DFT results

Formula & Symmetry & Theory & Result & experiment \\
\hline
orthorhombic Cs2TaF4 & Fmmm & r2SCAN & density ρ 6.226 g/cm³; nearest-neighbor distance averaged over all atoms 2.420 Å; a 6.104 Å; b-axis lattice constant 6.108 Å; cell length c 14.96 Å; mean Ta-site bond distance (CN = 6) 2.165 Å & - \\
triclinic K2Sn2TeSe5 & P1 & r2SCAN & density ρ 4.043 g/cm³; nearest-neighbor distance averaged over all atoms 2.713 Å; a 7.111 Å; b-axis lattice constant 7.609 Å; cell length c 7.855 Å; mean Te-site bond distance (CN = 2) 2.691 Å & - \\
orthorhombic SiO2 & Pna2_1 & HSE06 & density ρ 2.173 g/cm³; nearest-neighbor distance averaged over all atoms 1.609 Å; a 5.112 Å; b-axis lattice constant 7.096 Å; cell length c 5.063 Å; mean Si-site bond distance (CN = 4) 1.610 Å & SiO2 (amorphous, fused quartz glass): density = 2.2 g/cm³ (293 K) \\
orthorhombic TiW6Ga & Amm2 & r2SCAN & density ρ 16.05 g/cm³; nearest-neighbor distance averaged over all atoms 2.716 Å; a 3.190 Å; b-axis lattice constant 8.924 Å; cell length c 8.875 Å; mean W-site bond distance (CN = 14) 2.916 Å & - \\
Ti6PdPt & Pm-3 & r2SCAN & density ρ 7.673 g/cm³; nearest-neighbor distance averaged over all atoms 2.573 Å; a 5.032 Å; average bond length from Pt to its 12 closest atoms 2.808 Å; average bond length from Pd to its 12 closest atoms 2.818 Å & - \\
hexagonal TaCu3 & P-6m2 & r2SCAN & density ρ 11.38 g/cm³; nearest-neighbor distance averaged over all atoms 2.570 Å; a 2.716 Å; cell length c 8.487 Å; mean Cu-site bond distance (CN = 12) 2.658 Å & - \\
trigonal BaPbBO3Br & P3 & r2SCAN & density ρ 4.949 g/cm³; nearest-neighbor distance averaged over all atoms 1.970 Å; a 5.116 Å; cell length c 7.152 Å; average bond length from Pb to its 3 closest atoms 2.238 Å; average bond length from Ba to its 3 closest atoms 2.580 Å & - \\
tetragonal MoIrGeSi & P4mm & r2SCAN & density ρ 11.55 g/cm³; nearest-neighbor distance averaged over all atoms 2.598 Å; a 3.032 Å; cell length c 6.085 Å; mean Mo-site bond distance (CN = 13) 2.759 Å & - \\